r²SCAN gives the vacancy-silicon pair (v(B)–Si(B)) in BN (F-43m, #216) (Cs-symmetric defect, net charge -2) a bond length Si-N (the shortest at the defect) of 1.601 Å and a net spin moment of 0 μB. RPBE at r²SCAN's lattice gives the silicon-lithium pair (Si(Al)–Li(Al)) in 2H-AlN (C1-symmetric defect with net charge 0) a bond length Si-N (the shortest at the defect) of 1.718 Å and a mean distance from Li to 3 N neighbours (for the defect's Li) of 1.977 Å.